Calculated properties

| crystal | space group | case | method | remark | result | measured |
|---|---|---|---|---|---|---|
| rock-salt LuS | Fm-3m | - | DFT (PBEsol) | - | DOS within ~0.2 eV of EF 0.411 states/eV per atom; Fermi velocity averaged over the Fermi surface 9.545 10⁵ m/s | - |
| hcp Ta | P6₃/mmc | - | DFT (r2SCAN) | - | theoretical density 16.20 g/cc; average nearest-neighbor distance ⟨dNN⟩ 2.892 Å; cell parameter a 2.892 Å; unit-cell parameter c 5.121 Å; closest interatomic contact involving tantalum 2.892 Å | Ta (bcc, Im-3m): density 16654 kg/m³ (293 K) |
| SnBiGaSe₄ | - | freestanding sheet | HSE03 | - | calculated direct band gap 0.936 eV | - |
| CuNi₄FeS₈ | F-43m | ε = +2% along [111], all other strain components zero | DFT (PBEsol) | - | calculated band gap 0.00 eV | - |
| ordered NbS₁.₅Se₀.₅ | P-3m1 | P-3m1 configuration, 20% heteroatomic pairs | vdW-DF-C09 | doubtful: it includes the strain energy of another functional's geometry | formation enthalpy -1.24 eV/atom | - |
| ordered Ge₁.₅Si₁.₅N₄ | P-6 | - | DFT (PBE) | doubtful | hole effective mass mh* harmonically averaged over directions 4.410 m₀ | - |
| YSc₂InN₄ | I4/mmm | +6.75% shear, axes [110] and [001] | DFT (PBEsol) | doubtful: two programs disagree under PBEsol | lowest zone-center optical phonon frequency (negative if imaginary) 97.08 cm-1 | - |
| SrSc₂SnO₆ | R32 | - | DFT (r2SCAN) | doubtful: it includes the strain energy of another functional's geometry | formation enthalpy -2.94 eV/atom | - |
| Mg₂TiSnO₆ | R3 | - | DFT (PBE) | - | conduction-band effective mass 0.79 m₀ | - |
| ordered Mg₀.₂₅Zn₀.₇₅O | P3m1 | - | DFT (r2SCAN) | doubtful: it includes the strain energy of another functional's geometry | formation enthalpy -1.94 eV/atom | - |
| Mn₂Co₃Ni₃ | P-4m2 | - | MEAM (force field) | without LO-TO splitting | top zone-centre optical mode 296 cm-1 | - |
| ordered Sn₀.₂₅Si₀.₇₅ | R3m | fixed GeSi₃ cell | GFN1-xTB (tight binding) | - | Voigt–Reuss–Hill shear modulus 16.46 GPa; VRH Young's modulus 46.93 GPa; elastic stiffness c11 142.9 GPa; elastic stiffness c12 90.47 GPa; elastic stiffness c13 76.65 GPa; elastic stiffness c33 171.3 GPa | - |